crystal & space group & method & remark & result \\
\hline
Na$_2$Mn$_2$Cl$_3$F$_3$ & R32 & r2SCAN+U & - & largest atomic moment 4.26 μB; magnetisation 0.00 T; lead of parallel spins over the best other order -23 meV per magnetic atom \\
K$_3$Cr$_2$AgAs$_4$ & C2/m & DFT (r2SCAN) & - & largest atomic moment 3.31 μB; magnetisation 0.00 T; lead of parallel spins over the best other order -164 meV per magnetic atom \\
MgCr$_2$O$_2$Cl$_4$ & P2$_1$/c & r2SCAN+rVV10 & the magnetic order is undecided & largest atomic moment 2.42 μB; magnetisation 0.42 T \\
K3CrO4 & C2 & r2SCAN+U & - & largest atomic moment 0.77 μB; magnetisation 0.08 T; lead of parallel spins over the best other order 0.0 meV per magnetic atom \\
lithiated spinel LiTiO$_2$ & - & DFT (r2SCAN) & - & largest atomic moment 0.57 μB; magnetisation 0.04 T; size of the spin polarisation at Fermi level 14 %; lead of parallel spins over the best other order -8 meV per magnetic atom \\
MnF4 & Cmce & r2SCAN+U & - & largest atomic moment 2.35 μB; magnetisation 0.00 T; lead of parallel spins over the best other order -9.8 meV per magnetic atom \\
MnFe$_3$As$_4$ & Pm & DFT (r2SCAN) & the magnetic order is undecided & largest atomic moment 3.20 μB; magnetisation 0.10 T; size of the spin polarisation at Fermi level 75 %; lead of parallel spins over the best other order -74 meV per magnetic atom \\
Mn$_2$Ni$_3$Sb$_2$ & Pn-3m & DFT (r2SCAN) & - & largest atomic moment 3.88 μB; magnetisation 0.91 T; size of the spin polarisation at Fermi level 12 %; lead of parallel spins over the best other order 22 meV per magnetic atom \\